DFT results

According to MACE-MPA-0 (machine-learned potential), Ge6 Pb1 Sn1 in Pm, No. 6 (-2% biaxial strain in the (100) plane) has an energy relative to the unstrained cell of 7.406 meV/atom and a mean in-plane stress, positive in tension of -2.287 GPa.
At the MACE-MPA-0 (machine-learned potential) level, beta-Cu2HgI4 (+1.2% biaxial strain in the (100) plane) shows an energy relative to the unstrained cell of 0.599 meV/atom and a mean in-plane stress, positive in tension of 0.224 GPa.
According to MACE-MPA-0 (machine-learned potential), La3 O6 Y1 in P3m1, No. 156 (-3% uniaxial strain along [1-100], other dimensions held) has an energy relative to the unstrained cell of 8.687 meV/atom and a uniaxial stress, positive in tension of -6.035 GPa.
According to PET-OMAD-S (machine-learned potential), Pd1 Ti2 Zn1 in P4/mmm, No. 123 (-2% biaxial strain in the (001) plane) has an energy relative to the unstrained cell of 1.565 meV/atom and a mean in-plane stress, positive in tension of -0.742 GPa.
According to SevenNet-0 (machine-learned potential), Bi2 O2 Se1 in I4/mmm, No. 139 (+1.6% biaxial strain in the (110) plane) has an energy relative to the unstrained cell of 4.211 meV/atom and a mean in-plane stress, positive in tension of 2.164 GPa.
At the PET-OMat-S (machine-learned potential) level, ordered In0.5Al0.5N in P3m1, No. 156 (-1% uniaxial strain along [0001]) shows an energy relative to the unstrained cell of 1.121 meV/atom and a uniaxial stress, positive in tension of -2.728 GPa.
At the GFN1-xTB (tight binding) level, ordered W0.5Mo0.5S2 in P-6m2, No. 187 (-1% biaxial strain in the (0001) plane) (remark: doubtful: it relaxed to a cell whose proportions differ from the given one's by over 8%) shows an energy relative to the unstrained cell of 2.340 meV/atom and a mean in-plane stress, positive in tension of -2.212 GPa.
According to PET-MAD-S 1.6 (machine-learned potential), NaAgO in I4/mmm (-2% uniaxial strain along [001]) has an energy relative to the unstrained cell of 1.808 meV/atom and a uniaxial stress, positive in tension of -1.750 GPa.
At the MACE-MPA-0 (machine-learned potential) level, Ga3PSb2 in Imm2 (-1.2% biaxial strain in the (010) plane) shows an energy relative to the unstrained cell of 2.733 meV/atom and a mean in-plane stress, positive in tension of -1.402 GPa.
According to MACE-MPA-0 (machine-learned potential), Ag2 Ba1 S2 in P-3m1, No. 164 (+1.5% biaxial strain in the (10-10) plane) has an energy relative to the unstrained cell of 3.059 meV/atom and a mean in-plane stress, positive in tension of 1.304 GPa.
At the PET-MAD-S 1.6 (machine-learned potential) level, Hf1 N1 W1 in Cm, No. 8 (+3.38% shear strain between [100] and [001]) shows an energy relative to the unstrained cell of 6.457 meV/atom and a shear stress of 4.722 GPa.
At the GFN1-xTB (tight binding) level, ordered Si0.25Ge0.75 in P-6m2, No. 187 (-1% uniaxial strain along [1-100]) shows an energy relative to the unstrained cell of 0.744 meV/atom and a uniaxial stress, positive in tension of -0.988 GPa.
At the PET-OMAD-S (machine-learned potential) level, Pt3 Sb1 in I4/mmm, No. 139 (+1.5% shear strain between [100] and [001]) shows an energy relative to the unstrained cell of 0.467 meV/atom and a shear stress of 0.613 GPa.
According to SevenNet-0 (machine-learned potential), cubic K2SnBr6 (+1.6% biaxial strain in the (001) plane, other dimensions held) has an energy relative to the unstrained cell of 1.177 meV/atom and a mean in-plane stress, positive in tension of 0.317 GPa.
According to LDA, vacancy-ordered double perovskite Cs2SnCl6 in Fm-3m (+2.4% uniaxial strain along [001], other dimensions held) has an energy relative to the unstrained cell of 1.354 meV/atom and a uniaxial stress, positive in tension of 0.625 GPa.
At the PET-MAD-S 1.6 (machine-learned potential) level, W3Mo5N8 in Cm (+2% biaxial strain in the (001) plane) shows an energy relative to the unstrained cell of 10.78 meV/atom and a mean in-plane stress, positive in tension of 8.394 GPa.
At the GGA-PBE level, RbPb2PBr2 in P-6m2 (+2% biaxial strain in the (0001) plane) shows an energy relative to the unstrained cell of 3.759 meV/atom and a mean in-plane stress, positive in tension of 0.902 GPa.
At the PBE+D3(BJ) level, hexagonal ZnIn2S4 in P6_3mc, No. 186 (-3% uniaxial strain along [1-100], other dimensions held) shows an energy relative to the unstrained cell of 6.522 meV/atom and a uniaxial stress, positive in tension of -3.114 GPa.
At the MEAM (force field) level, Co3 Fe2 Ni2 in I4mm, No. 107 (+1.2% uniaxial strain along [110]) shows an energy relative to the unstrained cell of 0.672 meV/atom and a uniaxial stress, positive in tension of 1.615 GPa.
At the LDA level, Te1 Zn1 in P6_3mc, No. 186 (+1% uniaxial strain along [0001], other dimensions held) shows an energy relative to the unstrained cell of 0.779 meV/atom and a uniaxial stress, positive in tension of 0.881 GPa.
According to MACE-MPA-0 (machine-learned potential), Ge1 Mg2 O6 Sn1 in Cc, No. 9 (+1.5% biaxial strain in the (100) plane) has an energy relative to the unstrained cell of 2.609 meV/atom and a mean in-plane stress, positive in tension of 2.051 GPa.
According to PET-OMAD-S (machine-learned potential), zinc-blende CdS in F-43m (-1.5% uniaxial strain along [001]) has an energy relative to the unstrained cell of 0.409 meV/atom and a uniaxial stress, positive in tension of -0.356 GPa.
According to MACE-MPA-0 (machine-learned potential), rutile SnO2 in P4_2/mnm, No. 136 (+1% uniaxial strain along [100]) has an energy relative to the unstrained cell of 0.480 meV/atom and a uniaxial stress, positive in tension of 1.230 GPa.
At the rigid-ion Morse (force field) level, ordered Mg0.5Zn0.5O in R-3m, No. 166 (+2.25% biaxial strain in the (0001) plane) shows an energy relative to the unstrained cell of 10.22 meV/atom and a mean in-plane stress, positive in tension of 7.545 GPa.